Simulation summary

HSE06 hybrid DFT run on α-quartz SiO2 [P3_221], F–C defect pair (F(i)–C(O)), charge 0, spin 1/2, about C1 symmetry, nucleus: Si with 3 O at 1.61 Å and 1 C at 1.82 Å, 1.82 Å from the atom with the most spin, mean of 2 alike (remark: the isotropic part lacks core polarization) finished: isotropic ²⁹Si hyperfine coupling a = 48.7 MHz, axial ²⁹Si hyperfine coupling b (A∥ = a + 2b) = -2.05 MHz